{"formula": "wurtzite GaN", "case": "native gallium interstitial adjacent to cadmium substituting for gallium (Gaᵢ–Cd_Ga), q = 0", "xc": "DFT-r2SCAN", "remark": "such values missed their lab check, which had only other elements", "initial-state Ga 2p core-level shift ΔE_B with respect to the perfect crystal for the atom at 1.4 Å from the defect centre [eV]": 0.62, "Ga 2p ΔBE (initial state, defective minus perfect crystal, 2-atom average at 2.7 Å from the defect center) [eV]": 0.44, "Ga 2p ΔBE (initial state, defective minus perfect crystal, 2-atom average at 2.8 Å from the defect center) [eV]": 0.21, "initial-state Ga 2p core-level shift ΔE_B with respect to the perfect crystal for the atom at 3.5 Å from the defect centre [eV]": 0.21, "initial-state Ga 2p core-level shift ΔE_B with respect to the perfect crystal for the atom at 4.3 Å from the defect centre [eV]": -0.09}